formula, symmetry, case, method, distance between Cl and its nearest neighbor Nb in the 0 charge state [Å], "Cl displacement from the ideal lattice site, charge state 0 [Å]"
B-niobium(V) oxide, "C2/c, monoclinic", "Cl_O center, on the 8f site with 2 Nb neighbours at a mean 1.94 Å", r2SCAN, 2.36, 0.51